DFT results

1. gaseous CoCp(CO)(NH3), name: ammine(carbonyl)(cyclopentadienyl)cobalt: PBE0-D3(BJ)//ωB97X-D3(BJ) (remark: not checked against measurements; a ground state's spin is unsure) vertical ionization energy 6.27 eV, adiabatic ionization energy 5.85 eV, adiabatic electron affinity (the anion is in loosely held pieces) 0.55 eV
2. gaseous NiF(acac), name: (acetylacetonato)fluoronickel: r2SCAN-D4//ωB97X-D3(BJ) (remark: not checked against measurements; an electronic state is unsure) vertical ionization energy 8.87 eV
3. gaseous BiF, name: bismuth monofluoride: PBE0-D3(BJ)//ωB97X-D3(BJ) (remark: not checked against measurements) vertical ionization energy 8.46 eV, adiabatic ionization energy 8.43 eV, vertical electron affinity 1.27 eV, adiabatic electron affinity 1.40 eV, anion vertical detachment energy 1.42 eV
4. gaseous PdI, name: palladium monoiodide: ωB97M-V//ωB97X-D3(BJ) (remark: not checked against measurements; includes a large, rough spin-orbit shift) vertical ionization energy 8.66 eV, adiabatic electron affinity 2.18 eV
5. gaseous InF, name: indium monofluoride: PBE0-D3(BJ)//ωB97X-D3(BJ) (remark: not checked against measurements) vertical ionization energy 9.96 eV, adiabatic ionization energy 9.91 eV, vertical electron affinity 0.25 eV, adiabatic electron affinity 0.29 eV, anion vertical detachment energy 0.32 eV
6. gaseous Se(OMe)2, name: dimethoxoselenium: B2GP-PLYP-D3(BJ)//ωB97X-D3(BJ) (remark: not checked against measurements) vertical ionization energy 8.61 eV, adiabatic ionization energy 8.14 eV, adiabatic electron affinity 0.79 eV, anion vertical detachment energy 2.80 eV
7. gaseous Pt(CO), name: carbonylplatinum: PBE0-D3(BJ)//ωB97X-D3(BJ) (remark: not checked against measurements) vertical ionization energy 9.21 eV, vertical electron affinity 1.09 eV, adiabatic electron affinity 1.14 eV, anion vertical detachment energy 1.15 eV
8. gaseous InH(OMe)2, name: hydridodimethoxoindium: B2GP-PLYP-D3(BJ)//ωB97X-D3(BJ) (remark: not checked against measurements) vertical ionization energy 9.74 eV, adiabatic ionization energy (the cation is rearranged) 8.23 eV, adiabatic electron affinity 0.96 eV, anion vertical detachment energy 1.94 eV
9. gaseous Zr(SiH3)(OMe)3, name: trimethoxo(silyl)zirconium: ωB97M-V//ωB97X-D3(BJ) (remark: not checked against measurements) vertical ionization energy 8.50 eV, adiabatic ionization energy 7.77 eV, adiabatic electron affinity 0.11 eV, anion vertical detachment energy 1.05 eV
10. gaseous SeI3, name: selenium triiodide: r2SCAN-D4//ωB97X-D3(BJ) (remark: not checked against measurements) vertical ionization energy 8.08 eV, adiabatic ionization energy 7.78 eV, adiabatic electron affinity 3.63 eV
11. gaseous SiMe2(NMe2)2, name: bis(dimethylamino)dimethylsilane: ωB97M-V//ωB97X-D3(BJ) (remark: not checked against measurements) vertical ionization energy 7.98 eV, adiabatic ionization energy 7.32 eV
12. gaseous WO, name: tungsten monoxide: r2SCAN-D4//ωB97X-D3(BJ) (remark: not checked against measurements; a ground state's spin is unsure) vertical ionization energy 7.59 eV, adiabatic ionization energy 7.58 eV